Ag3F7Ge (R3m, #160), uniaxial [11-20] strain of +1.5% | GGA-PBEsol (remark: doubtful) | hole mass (harmonic mean over directions) 6.156 m_e
BiBr6InNa2 (R3, #146) | GGA-PBEsol | hole mass (harmonic mean over directions) 0.651 m_e